Computed values

1. vapor-phase reaction CpMo(CO)2(allyl) + SiH₂Cl₂ ⟶ CpMo(CO)2H + SiHCl₂CH₂CHCH₂: r2SCAN-D4//ωB97X-D3(BJ) (remark: not checked against measurements) molar reaction enthalpy ΔrH at T = 298 K 135.2 kJ/mol
2. α-quartz silica, hafnium-lithium pair (Hf_Si–Liᵢ), charge +1, atom: Hf with 4 O at 1.90 to 1.97 Å, part of the defect: DFT-r2SCAN ground-state Bader charge of Hf 2.59 e
3. 2H-aluminum nitride, gallium-zirconium pair (GaAl–ZrAl), charge 0, spin 1/2, about Cs symmetry, nucleus: Zr with 5 N at 2.06 to 2.72 Å, part of the defect and with the most spin: DD-PBE0 on HSE06 geometries (remark: hardly checked against measurements for such a metal; the orbital term is left out, and may be large; the isotropic part lacks core polarization) anisotropic component (A∥ − A_iso)/2 of the ⁹¹Zr hyperfine tensor 18.1 MHz
4. cerium-doped o-HfO₂ (Pbcn), dopant content 12.5% of cation sites, epitaxially strained to the (001) plane of the polar phase at -2% biaxial strain, in its own lowest-energy orientation, single Hf₂₈Ce₄O₆₄ SQS: HSE06 on r2SCAN+rVV10 geometries (remark: not checked against measurements) calculated band gap (counting any defect levels) 3.96 eV
5. lone H ad-atom on W(211): transition-state theory on r2SCAN+rVV10 with PBEsol's prefactor (remark: this method missed its lab check on barriers; the slab's magnetism may be an artefact) hop frequency per pathway in the second easiest direction at 25 °C 0.12 s⁻¹, hop frequency per pathway in the second easiest direction at 100 °C 78 s⁻¹, hop frequency per pathway in the second easiest direction at 250 °C 130000 s⁻¹, hop frequency per pathway in the second easiest direction at 400 °C 8.1e+06 s⁻¹
6. amorphous oxide with a metal composition of In:Ga:Zn = 1:3:6, O atom (of a hydroxyl; neighbours Ga at 1.87 Å (which has 5 O), Zn at 2.05 Å (4 O); H at 1.022 Å; 1.02 Å from the defect) at interstitial H (charge +1; as a hydroxyl; nearest metals Ga at 2.4 Å, Ga at 2.5 Å, Zn at 2.6 Å, Zn at 2.7 Å and Ga at 2.9 Å): r2SCAN ΔSCF (remark: a learned potential made the glass; without the cell's charged background, about 0.2 eV higher per unit of positive charge) O 1s XPS binding energy shift vs. the mean over O atoms in the defect-free film 1.22 eV
7. gaseous CrBr, name: chromium monobromide: binary-encounter-Bethe (BEB) theory on G0W0 levels//ωB97X-D3(BJ) (remark: not checked against measurements) maximum total electron-impact ionization cross section 9.39 Å², E(σ_max) for electron-impact ionization 67 eV
8. interstitial H near the interface of ZrO₂/SiO₂ on Si(001), 2.7 Å into the amorphous SiO2 from interface 3, the second interface of SiO2 with ZrO2, bonded to 1 O at charge +1, bonded to 1 Si at charge -1, Fermi level at the VBM of Si, against H2 molecules: DFT-HSE06 (remark: one site in one model; not checked against measurements) E_form(q = +1) -0.15 eV, E_form(q = -1) 1.33 eV
9. additional O atom in a-Cu₅₀Zr₅₀, averaged over cells, highest saddle of the easiest percolating path: DFT-r2SCAN (remark: a learned potential made the glass) first-neighbour distance of O 2.04 Å, number of nearest neighbors of O 4
10. amorphous In-Ga-Zn oxide (In:Ga:Zn = 5:1:3), H atom (of a hydroxyl; nearest O at 0.968 and 2.28 Å; its O has Zn at 2.15 Å (which has 4 O), In at 2.22 Å (6 O), Zn at 2.33 Å (5 O)) at interstitial H (charge -1; as a hydroxyl; nearest metals Zn at 2.5 Å, Zn at 2.8 Å, In at 2.8 Å, In at 2.8 Å and Zn at 2.8 Å): DFT-r2SCAN (remark: such values missed their lab check, which had only other elements; a learned potential made the glass; it may ionize in a larger cell; metals trap two of the electrons, and in HSE06 such forms are almost never as stable as charge +1; includes a lasting rearrangement of the glass) nuclear quadrupole coupling constant C_Q of ²H 0.296 MHz, ηQ 0.01
11. gaseous NbF5(CO), name: carbonylpentafluoroniobium: binary-encounter-Bethe (BEB) theory on G0W0 levels//ωB97X-D3(BJ) (remark: not checked against measurements) electron-impact TICS at 15 eV 0.0170 Å², electron-impact TICS at 20 eV 1.61 Å², electron-impact TICS at 30 eV 5.39 Å², electron-impact TICS at 50 eV 9.50 Å², electron-impact TICS at 70 eV 11.3 Å², electron-impact TICS at 100 eV 12.2 Å²
12. cassiterite (tin dioxide), mercury on the tin site (HgSn), spin state with total moment 2 μB for defect charge 0 and 1 μB for defect charge -1: DD-r2SCAN (remark: such values missed their lab check) 0 K emission peak width (FWHM) for capture of a CBM electron by the 0 charge state 0.47 eV, full width at half maximum of the emission band at 0 K for hole capture at charge -1 0.48 eV
13. amorphous oxide with a metal composition of In:Ga:Zn = 1:2:1, metal with a share of the trapped electrons at an O vacancy (charge 0): LAK on r2SCAN geometries (remark: such values missed their lab check; a learned potential made the glass; some sites include a lasting rearrangement of the glass) maximum magnitude of C_Q(⁷¹Ga) over 38 such Ga sites 34.8 MHz, 1σ site-to-site scatter of the unsigned ⁷¹Ga quadrupole coupling C_Q (e²qQ/h) for 38 sites where the atom in question is Ga 6.5 MHz, average absolute C_Q of ⁷¹Ga, 35 sites with 3 O neighbours 19.8 MHz, average absolute C_Q of ⁷¹Ga, 3 sites with 4 O neighbours 22.9 MHz
14. ordered Hf₀.₅Zr₀.₅O₂ (Pc), aluminum-fluorine pair (AlZr–FO), polar orthorhombic phase, Hf and Zr in alternate (001) planes, charge -1, spin 1/2, on the O site with 1 Hf and 2 Zr at a mean 2.11 Å, about C1 symmetry, nucleus: Hf with 7 O at 2.05 to 2.25 Å, 3.44 Å from the atom with the most spin: r2SCAN on HSE06 geometries N↑ − N↓ in the atom's Voronoi cell 0.019 electrons
15. a-Ga-Zn-O (cation ratio Ga:Zn = 1:5), Zn atom (bonded to 4 O at 1.94 to 2.07 Å), non-defective cell, melt-quench realization 6: r2SCAN with semicore states (remark: such values missed their lab check; a learned potential made the glass; the sign means little, as η is near 1) ⁶⁷Zn quadrupolar coupling constant C_Q -16.5 MHz
16. bare Cu(111), reaction SiCl4 → SiCl3* + Cl* (dissociative adsorption), 0.88 nm² cell: r2SCAN+rVV10 zero-point energy correction to the activation energy from the adsorbed state -0.03 eV, ZPE correction to the transition state energy, referenced to the separated reactants -0.03 eV, ZPE correction to the adsorption energy of the unreacted adsorbed state 0.00 eV, zero-point energy correction to the reaction energy from the separated reactants to the product -0.03 eV
17. ZrC (Fm-3m), Hf on Zr's site, rich limits set by the pure elements or spontaneous vacancies, ignoring other compounds: PBEsol on r2SCAN geometries (remark: not checked against measurements) solution energy of Hf under Zr-rich conditions, relative to bulk Hf -1.02 eV, solution energy of Hf under C-rich conditions, relative to bulk Hf -1.99 eV
18. Pb2ZrTiO6 (R3m), interstitial Pt, in the growth that favours it most, with chemical potentials relative to the elements of 0 eV for Pt: r2SCAN with HSE06 band edges (remark: a lower state may be missing; not checked against measurements) formation energy in the +4 charge state with the Fermi level at the valence band maximum -3.50 eV, formation energy in the +3 charge state with the Fermi level at the valence band maximum -2.38 eV, formation energy in the +2 charge state with the Fermi level at the valence band maximum -1.24 eV, formation energy for EF in the middle of the band gap 2.64 eV
19. orthorhombic Pmc2₁ MgZnO₂ with W at 2.6×10²¹ cm⁻³ on 12.5% of Mg sites, ordered alloy, periodic dopants in charge state q = 0, undoped lattice parameters from r2SCAN, w/o SOC: HSE06 on r2SCAN geometries (remark: not checked against measurements; the host is distorted throughout the cell; one dopant per cell can't show mixed charge states) host-band free-carrier count per dopant 0.00
20. 2H-MoS2 (P63/mmc), N on S's site next to W on Mo's site, 2H polytype, at the measured lattice, charge -1, Cs symmetry: DFT-HSE06 N-W bond distance at the defect site 1.990 Å
21. rutile GeO2 (P42/mnm), Ba on Ge's site: DD-RSH-CAM no-phonon line energy for electron trapping by the defect in charge state 0 2.87 eV, lattice relaxation energy for electron capture by the 0 charge state 1.07 eV, ⟨ħω⟩ (e⁻ capture, initial q = 0) 59 meV, lower bound to the Huang-Rhys S factor for electron capture at a centre in charge state 0 18.0, configuration-coordinate crossing-point barrier for electron capture by the 0 charge state 0.76 eV, free-to-bound emission peak (radiative electron capture, initial q = 0) 1.80 eV
22. thermal ALD of Mo on Mo(110) from Mo(PF3)6, then CH3CH(CH3)OH, doses: 10 Pa for 2 s then 100 Pa for 10 s, with 5 s purges: a mean-field microkinetic model on r2SCAN+rVV10//rev-vdW-DF2 (worse than guessing on published processes) (remark: this model missed its lab check; no growth of Mo, with solid C favoured; that may be false, as this functional puts deposition too far uphill) net Mo deposition per ALD cycle at 400 °C 0.00 atoms/nm²
23. solid Ru(C10H18N2P)(C5Me5) (C10H18N2P has SMILES CC(C)(C)c1n[n-]c(C(C)(C)C)p1), molecular crystal in the C2/c structure, primitive cell of 4 formula units: rev-vdW-DF2 density ρ 1.389 g/cc, cell edge length parallel to the unique axis 8.565 Å
24. tungsten disilicide (WSi₂) (I4/mmm), iron on the tungsten site (FeW): RPBE on r2SCAN geometries (remark: not checked against measurements; may not be converged with the cell's size) Fe impurity formation energy, referenced to bulk Fe and bulk W 0.93 eV
25. wurtzite ZnO (P63mc), S on O's site next to a vacancy of Zn, charge -1, spin 1/2, about Cs symmetry, nucleus: Zn with 4 O at 1.90 to 2.03 Å, 4.14 Å from the atom with the most spin, mean of 2 alike: DFT-HSE06 (remark: this charge is never the stable one) ⁶⁷Zn quadrupolar coupling constant CQ -15.2 MHz, quadrupolar asymmetry parameter ηQ 0.73, N↑ − N↓ in the atom's Voronoi cell 0.001 electrons, l = 0 projected spin population in the atom's PAW sphere -0.001 electrons, integrated d spin density inside the atomic PAW sphere 0.002 electrons
26. bare a-InGaZnO₄ (amorphous InGaZnO₄) surface, band of the antisymmetric deformation of CH3 bonded to Al (4 modes per cell) at the reacting site before the step AlMe2* → AlMe* + Me* (earlier: AlMe3 monomer dissociates at its bond to Me), cell covering 1.2 square nanometres: DFT-PBEsol (remark: not checked against measurements; one small patch, and a learned potential made the glass; rough, from few k-points) infrared band strength per cell, summed over the two in-plane axes 22 km/mol
27. gaseous Ir(MeCp)(C4H6), name: (butadiene)(methylcyclopentadienyl)iridium: G0W0@ωB97X-D3(BJ)//ωB97X-D3(BJ) (remark: not checked against measurements) binding energy of the occupied level numbered 7 from the HOMO, degenerate sets counted once 12.7 eV, binding energy of the occupied level numbered 8 from the HOMO, degenerate sets counted once 12.8 eV, binding energy of the occupied level numbered 9 from the HOMO, degenerate sets counted once 13.0 eV, binding energy of the occupied level numbered 10 from the HOMO, degenerate sets counted once 13.5 eV, binding energy of the occupied level numbered 11 from the HOMO, degenerate sets counted once 14.0 eV, binding energy of the occupied level numbered 12 from the HOMO, degenerate sets counted once 14.6 eV
28. MoBr₄ on the Si-terminated tetragonal MoSi₂(112) surface at an initial H coverage of 7.3 atoms/nm², 1.24 nm² of surface per periodic cell: optB88-vdW//rev-vdW-DF2 (remark: the same calculation in rev-vdW-DF2 missed its lab check on clean surfaces; the surface itself rearranges; the layer rearranges into a higher form than its reference, and a lower one may exist; it may split as it lands) adsorption energy difference from the bare surface (positive if weaker) 1.23 eV
29. Zn_3 on unpassivated Ge(100) p(2×2) (buckled-dimer reconstruction), most favorable adsorption geometry found, cluster unreacted with the surface: r2SCAN+rVV10 (remark: this method missed its lab check; may include a change of the surface itself) energy gain per atom on clustering of isolated adatoms (positive if clustering is favourable) 0.23 eV, energy required to detach a single atom from the cluster onto the bare surface as an isolated adatom 0.43 eV, E_f/atom, referenced to the bulk metal 0.21 eV, average binding energy per atom of the supported cluster, free-atom reference (positive = bound) 1.48 eV
30. initially bare α-Al2O3(0001), after adsorbing 7.3 HF per nm², removal of one surface atom as H2O(g), 1.37 nm² cell: r2SCAN+rVV10 (remark: not checked against measurements; a rebuilt layer, which a real surface needn't reach; an upper bound) energy required for removal at the least strongly held site found, any ligands being taken from the surface 2.06 eV
31. MgO (Fm-3m), Ni on Mg's site, charge -1, spin 1/2, about D2h symmetry, nucleus: Ni with 6 O at 2.15 to 2.26 Å, part of the defect and with the most spin: DFT-HSE06 (remark: transition-metal guests' couplings missed their lab check; much of the isotropic part may be the PAW potential's error; the orbital term is left out, and may be large) A_iso(⁶¹Ni) 66.5 MHz
32. the aqueous cleavage of the W-O bond of WO2(OH)-OWO2OH (a cluster model of WO3) by HF2⁻, 6 further explicit waters, etchant at 1 mol/L, a path on which the metal first binds the new group: ωB97M-V/C-PCM//B3LYP-D4 (remark: this method missed its lab check; includes the metal's uptake of water; the metal may hold too few waters; forms with a further bridge, which can be much lower, were left out) ΔG(separated reactants → product complex) at 25 °C -122.7 kJ/mol